DFT results

Crystal  System  Method  Remark  Result
a Si dangling bond (backed by three O) with Al in place of the Si near the interface of SiO2 on Si(110)  4.3 Å into the amorphous SiO2 from interface 2  HSE06  one site in one model; shallow levels aren't counted  charge state stable for all Fermi levels in the Si band gap 0.00 e
aqueous conversion of [Fe(C4H5NO4)(H2O)3]⁺ (distorted octahedral, sextet, ligand bound by 1 amine N and 2 carboxyl O) to [Fe(C4H6NO4)(OH)(H2O)2]⁺ (octahedral, sextet, ligand bound by 1 amine N and 2 carboxyl O, protonated at carboxyl O)  balanced by liquid water; ligand, in any protonation state: iminodiacetate  r2SCAN-D4/SMD//B3LYP-D4 with no outer waters  not checked against measurements  ΔG° at 25 °C 20.6 kJ/mol
OH-terminated α-cristobalite SiO2(101) bearing 4.9 single Si–OH groups per square nanometer  Zr atom (in C6H18N3Zr; bonded to 3 N, and to 2 O of the surface) of the adsorbed product of the step O-Zr(NEtMe)3* + NH3 → O-Zr(NH2)(NEtMe)2* + HNEtMe (earlier: Zr(NEtMe)4 binds at O-H and loses NEtMe as HNEtMe), coverage 0.61 × 10¹⁴ cm⁻²  r2SCAN on r2SCAN+rVV10 geometries  the product may have lower forms  ground-state Bader charge of Zr 2.46 e; Bader charge on core-ionised Zr, counting the hole's positive charge 2.41 e; extra electrons in the adsorbate's Bader volumes with the core hole relative to the ground state (overestimate of charge transfer) 0.22
OH-terminated m-ZrO2(-111) (4.5 bridging OH nm⁻²)  N atom (in C7H11NZr; bonded to 2 C and Zr, and to Zr of the surface) of the adsorbed product of the step O-H* + O-Zr(C5H5)(NMe2)2* → (O)2Zr(C5H5)(NMe2)* + HNMe2 (earlier: ZrCp(NMe2)3 binds at O-H and loses NMe2 as HNMe2), coverage 0.75 × 10¹⁴ cm⁻²  PBEsol ΔSCF on r2SCAN+rVV10 geometries  not checked against measurements; the product may have lower forms  nitrogen 1s core-level binding-energy shift relative to gas-phase CpZr(NMe2)3 N bonded to 2 C and Zr, averaged over 3 atoms -0.24 eV